At the r²SCAN level, CsK$_2$AsO$_4$ (space group I$\bar{4}$2m) (uniaxial strain ∥ [110]: +1%, transverse dimensions constant) (remark: doubtful) shows a m$_h$* (harmonic average over directions) of 3.743 m0. According to HLE17, NaFe$_2$BiO$_6$ (space group R3) (AFM, alternating (0001) planes) has a largest single-site spin moment (m$_{max}$) of 3.861 μ_B.